DFT results

| formula | space group | theory | result |
|---|---|---|---|
| Y6CoSn2 | Imm2 | r2SCAN | nearest neighbours (Y–Co) 2.72 Å; nearest neighbours (Y–Sn) 3.18 Å |
| Mn2CoPd9 | P4/mmm | r2SCAN | shear modulus 58.9 GPa; Young's modulus 158 GPa; Poisson ratio 0.34; density 10.6 g/cm³; hydrostatic bulk modulus 167 GPa; universal anisotropy index 1.3 |
| CaLaPTe | R3m | r²SCAN with spin–orbit coupling | valence split off energy 0.44 eV; valence spin splitting 0.00 meV; conduction spin splitting 0.00 meV; conduction spin splitting coefficient α 0.15 eV Å |
| C14H8Mn2N2O10 | P21/c | r²SCAN+rVV10 | elastic constant (C11) 20.6 GPa; elastic constant (C12) 13.8 GPa; elastic constant (C13) 18.5 GPa; elastic constant (C22) 27.5 GPa; elastic constant (C23) 19.2 GPa; elastic constant (C33) 165 GPa |
| Tl3PaF7 | Cm | HSE06 | computed least direct gap 2.00 eV |
| Ca3CuAg3 | C2/m | r2SCAN | energy of formation -0.24 eV per atom |
| BiCr4Se8 | R-3m | r2SCAN | site moments (Bi) 0.04 μB |
| Ti8Se3 | C2/m | r2SCAN | states at the Fermi level 0.65 per eV per atom |
| La5PSe4 | I4/mmm | r²SCAN+rVV10 | mean Bader basin volume (La) 23.2 Å³; mean Bader basin volume (P) 33.0 Å³; mean Bader basin volume (Se) 32.7 Å³ |
| La4Ni3Bi8 | P-4m2 | r²SCAN+rVV10 | wavelength (dip in reflectance) 490 nm; reflectance (dip in reflectance) 40 % |
| InTe2 | C2/m | r²SCAN+rVV10 | colour CIELAB (L*) 72; colour CIELAB (a*) -2; colour CIELAB (b*) 0.00; colour CIELAB (C*) 2 |
| SrNi2In | R-3m | r2SCAN | absorption of a small sphere in water (400 to 700 nm) 24 μm²/μm³; absorption of a small sphere in water (700 to 1350 nm) 8.1 μm²/μm³ |
| Cu3Zn(OH)6Cl2 | R-3m | r2SCAN | elastic constant (C11) 106 GPa; elastic constant (C12) 48.4 GPa; elastic constant (C13) 62.9 GPa; elastic constant (C33) 106 GPa; elastic constant (C44) 32.3 GPa; elastic constant (C14) 15.4 GPa |
| Na2AgPaS4 | P2/m | HSE06 | computed band gap 1.74 eV |
| Ag2NpI8 | C2/m | r²SCAN+rVV10 | band centre from the valence band top (filled shells, I 5p) -1.78 eV |
| TiV4Cr | P4/mmm | r2SCAN | mean Bader charge (Ti) 0.75 e; mean Bader charge (V) -0.05 e; mean Bader charge (Cr) -0.54 e |